First-principles data

Task: estimate the MS-B86bl result for ordered Mg0.25Hg0.5Zn0.25Te (P-4m2, tetragonal).
Answer: hole eff. mass (directional harmonic avg.) 0.117 m₀